crystal; symmetry; system; functional; remark; work function φ [eV]
InGa4Al; C2/m; (110) surface, 11.8 Å film; DFT (PBEsol); -; 4.35
(101) ScTi4In5 surface; #123; 11.9 Å film; r2SCAN meta-GGA; doubtful; 3.81